Calculated properties

We ran LDA on SnGe3O8 (space group C2/m, no. 12) (at the lattice parameters of SnSi3O8) and found that its electron effective mass is 0.34 m_e. When MgZnSSe (space group P3m1, no. 156) (under biaxial strain of +3% in the (0001) plane) is calculated with PBEsol, the electron effective mass is 0.16 m_e. When NaBaTiBiO6 (space group F-43m, no. 216) (pressure: 12 GPa) is calculated with PBE, the electron effective mass is 0.36 m_e. When TiRuO3 (space group R3c, no. 161) (pressure: 7.5 GPa) is calculated with PBE+D2, the electron effective mass is 1.22 m_e. When a sheet of Bi2InSbSe6 is calculated with PBEsol, the electron effective mass is 0.16 m_e. When Al4PAs2Sb (space group Cm, no. 8) is calculated with PBE (remark: doubtful), the electron effective mass is 0.33 m_e. When PbCdSn2S4 (space group C2/m, no. 12) is calculated with PBEsol (remark: doubtful: the gap is so narrow that the bands may be inverted), the electron effective mass is 0.25 m_e. When Ge2ZrTiO6 (space group Pmm2, no. 25) is calculated with LDA, the electron effective mass is 0.44 m_e. We ran PBEsol on SiWO5 (space group I4mm, no. 107) (remark: doubtful) and found that its electron effective mass is 1.09 m_e. When AuScF4 (space group Cmmm, no. 65) is calculated with PBE+D3(BJ), the electron effective mass is 0.75 m_e. We ran PBEsol on Be2C (space group Fm-3m, no. 225) (uniaxially strained by -2.25% along [111]) and found that its electron effective mass is 0.30 m_e. We ran LDA on LiF (space group Fm-3m) (-0.8% uniaxial strain along [001]) and found that its electron effective mass is 0.95 m_e. We ran PBEsol on Ga4Al2P3As3 (space group Cm, no. 8) and found that its electron effective mass is 0.09 m_e. We ran LDA on In3AlN4 (space group Cmmm) and found that its electron effective mass is 0.29 m_e. We ran PBEsol on Zn4S3Se (space group P3m1, no. 156) (uniaxially strained by +2% along [11-20]) and found that its electron effective mass is 0.15 m_e. As measured, BaTiO3 (P4mm) has an electron mass of 6.5 m_e (n-type). When tetragonal perovskite BaTiO3 (under biaxial strain of +1.5% in the (100) plane) is calculated with LAK, the electron effective mass is 0.75 m_e. When matlockite-type SrFCl (space group P4/nmm, no. 129) (under biaxial strain of -1.2% in the (001) plane) is calculated with revPBE, the electron effective mass is 0.56 m_e. We ran PBEsol on Cu3TeS3Cl (space group R3m, no. 160) (sheared by +4.5% between the [1-100] and [11-20] axes) and found that its electron effective mass is 0.56 m_e. When HfSi4C5 (space group R3m, no. 160) is calculated with GFN1-xTB (tight binding) (remark: doubtful), the electron effective mass is 7.39 m_e. We ran LDA on Bi2FeAlO6 (space group Pmm2, no. 25) (under biaxial strain of +2% in the (001) plane) (remark: not the ground state; doubtful) and found that its electron effective mass is 2.09 m_e. We ran PBEsol on Pb3CdSe2Te2 (space group R3m, no. 160) and found that its electron effective mass is 0.17 m_e. When In4Se3S (space group P3m1, no. 156) (uniaxially strained by +1% along [1-100]) is calculated with PBE+D3(BJ), the electron effective mass is 0.07 m_e. When MgZnSe2 (space group P6_3mc, no. 186) is calculated with GLLB-SC, the electron effective mass is 0.16 m_e. When Au2GeO2 (space group C2/c, no. 15) is calculated with PBEsol, the electron effective mass is 0.74 m_e. We ran MS2 on SiGe (space group C2/c, no. 15) (pressure: 2 GPa) (remark: doubtful) and found that its electron effective mass is 0.26 m_e. We ran LDA on GaBN2 (space group P-62m, no. 189) and found that its electron effective mass is 0.35 m_e. We ran PBE on ZrSi2O6 (space group C222) and found that its electron effective mass is 0.63 m_e. We ran PBE on YScAl2O6 (space group P-3m1, no. 164) (under biaxial strain of -0.5% in the (10-10) plane) and found that its electron effective mass is 0.42 m_e. When scheelite SrWO4 (+3.6% [001] uniaxial strain, lateral dimensions fixed) is calculated with optB88-vdW, the electron effective mass is 2.76 m_e. We ran RPBE on YScSi2O7 (space group C2, no. 5) (under biaxial strain of +1.6% in the (100) plane) and found that its electron effective mass is 2.32 m_e. When Ga3AlO6 (space group Cm, no. 8) is calculated with rSCAN, the electron effective mass is 0.28 m_e. When rhombohedral perovskite AlBiO3 is calculated with PBE, the electron effective mass is 0.40 m_e.